Calculated properties

Task: estimate the DFT-r2SCAN result for Ag₃AuGa₄Sr₂ [P4̄m2].
Answer: imaginary part of the interband dielectric function at 0.5 eV 110, imaginary part of the interband dielectric function at 0.75 eV 42, imaginary part of the interband dielectric function at 1 eV 34, imaginary part of the interband dielectric function at 1.25 eV 27, imaginary part of the interband dielectric function at 1.5 eV 22 and imaginary part of the interband dielectric function at 2 eV 11

Q: What does DFT-r2SCAN give for Ba₃LaO₉Ta₂ [P3̄m1]?
A: The imaginary part of the interband dielectric function at 0.5 eV is 0.81, the imaginary part of the interband dielectric function at 0.75 eV is 0.22, the imaginary part of the interband dielectric function at 1 eV is 0.54, the imaginary part of the interband dielectric function at 1.25 eV is 1.4, the imaginary part of the interband dielectric function at 1.5 eV is 1.0 and the imaginary part of the interband dielectric function at 2 eV is 0.23.

Q: What does DFT-r2SCAN give for Sc4Ir3Pd [P4/mmm]?
A: The imaginary part of the interband dielectric function at 0.5 eV is 80, the imaginary part of the interband dielectric function at 0.75 eV is 49, the imaginary part of the interband dielectric function at 1 eV is 43, the imaginary part of the interband dielectric function at 1.25 eV is 29, the imaginary part of the interband dielectric function at 1.5 eV is 21 and the imaginary part of the interband dielectric function at 2 eV is 12.

Task: estimate the DFT-r2SCAN result for AsMgPd₂ [Pnma].
Answer: imaginary part of the interband dielectric function at 3 eV 12 and imaginary part of the interband dielectric function at 5 eV 6.8

Task: estimate the DFT-r2SCAN result for Mg6IrPd5 [Cmmm].
Answer: imaginary part of the interband dielectric function at 0.5 eV 70, imaginary part of the interband dielectric function at 0.75 eV 34, imaginary part of the interband dielectric function at 1 eV 22, imaginary part of the interband dielectric function at 1.25 eV 17, imaginary part of the interband dielectric function at 1.5 eV 15 and imaginary part of the interband dielectric function at 2 eV 14

Q: What does DFT-r2SCAN give for PtSnZr₆ [Pm3̄]?
A: The imaginary part of the interband dielectric function at 3 eV is 9.1 and the imaginary part of the interband dielectric function at 5 eV is 8.3.

Task: estimate the DFT-r2SCAN result for Cu₆MgZn₆ [Immm].
Answer: imaginary part of the interband dielectric function at 0.5 eV 64, imaginary part of the interband dielectric function at 0.75 eV 42, imaginary part of the interband dielectric function at 1 eV 46, imaginary part of the interband dielectric function at 1.25 eV 37, imaginary part of the interband dielectric function at 1.5 eV 33 and imaginary part of the interband dielectric function at 2 eV 22

Q: What does DFT-r2SCAN give for NbPdTi₂ [P4/mmm]?
A: The imaginary part of the interband dielectric function at 0.5 eV is 113, the imaginary part of the interband dielectric function at 0.75 eV is 66, the imaginary part of the interband dielectric function at 1 eV is 39, the imaginary part of the interband dielectric function at 1.25 eV is 44, the imaginary part of the interband dielectric function at 1.5 eV is 37 and the imaginary part of the interband dielectric function at 2 eV is 29.

Task: estimate the DFT-r2SCAN result for Ta5Zn [P4/mmm].
Answer: imaginary part of the interband dielectric function at 3 eV 15 and imaginary part of the interband dielectric function at 5 eV 12

Task: estimate the DFT-r2SCAN result for MgCu5 [Cmmm].
Answer: imaginary part of the interband dielectric function at 3 eV 7.6 and imaginary part of the interband dielectric function at 5 eV 5.7

Q: What does DFT-r2SCAN give for AgAu₄Ge₃La₂ [P4̄m2]?
A: The imaginary part of the interband dielectric function at 3 eV is 12 and the imaginary part of the interband dielectric function at 5 eV is 7.2.

Q: What does DFT-r2SCAN give for CaLaP₂Pd₅ [P4/mmm]?
A: The imaginary part of the interband dielectric function at 3 eV is 9.3 and the imaginary part of the interband dielectric function at 5 eV is 6.6.

Task: estimate the DFT-r2SCAN result for CoHfLa₂ [Pnma].
Answer: imaginary part of the interband dielectric function at 0.5 eV 102, imaginary part of the interband dielectric function at 0.75 eV 65, imaginary part of the interband dielectric function at 1 eV 51, imaginary part of the interband dielectric function at 1.25 eV 40, imaginary part of the interband dielectric function at 1.5 eV 34 and imaginary part of the interband dielectric function at 2 eV 24

Task: estimate the DFT-r2SCAN result for Ga₂IrLa₅ [Pbam].
Answer: imaginary part of the interband dielectric function at 3 eV 9.3 and imaginary part of the interband dielectric function at 5 eV 7.8

Task: estimate the DFT-r2SCAN result for Al₂SnZn₂ [I4/mmm].
Answer: imaginary part of the interband dielectric function at 0.5 eV 110, imaginary part of the interband dielectric function at 0.75 eV 82, imaginary part of the interband dielectric function at 1 eV 55, imaginary part of the interband dielectric function at 1.25 eV 49, imaginary part of the interband dielectric function at 1.5 eV 44 and imaginary part of the interband dielectric function at 2 eV 36

Task: estimate the DFT-r2SCAN result for Ga₂Li₃ [R3̄m].
Answer: imaginary part of the interband dielectric function at 0.5 eV 12, imaginary part of the interband dielectric function at 0.75 eV 4.3, imaginary part of the interband dielectric function at 1 eV 2.3, imaginary part of the interband dielectric function at 1.25 eV 1.7, imaginary part of the interband dielectric function at 1.5 eV 2.5 and imaginary part of the interband dielectric function at 2 eV 17